Computed values

compound & symmetry & system & functional & remark & lg D of Pd parallel to c at 100 °C, mass-transport diffusivity rather than tracer diffusivity, D in cm² s⁻¹ & lg D of Pd parallel to c at 300 °C, mass-transport diffusivity rather than tracer diffusivity, D in cm² s⁻¹ & lg D of Pd parallel to c at 400 °C, mass-transport diffusivity rather than tracer diffusivity, D in cm² s⁻¹ \\
\hline
Pd$_{2}$Si & P$\bar{6}$2m & 0.2 at.% excess Pd & RPBE + transition-state theory with r²SCAN vibrations & the same calculation in r2SCAN missed its lab check on diffusion in compounds; the vibrations may not be converged with the k-points; may not be converged with the cell's size; the crystal distorts easily, so it may depend on the cell; may be far off, as the crystal is nearly unstable; a lower path may exist & -12.8 & -9.9 & -9.2 \\